Computed values

We ran PBEsol ΔSCF on r2SCAN geometries on P incorporated on the Al sublattice in alpha-Al2O3 [R-3c, #167] (charge -4, atom: Al with 3 O at 1.79 to 1.80 Å and 1 P at 2.23 Å, 2.2 Å from the defect) (remark: such values missed their lab check, which had only other elements) and found that its Al 2p core-level shift relative to the perfect crystal is -2.32 eV.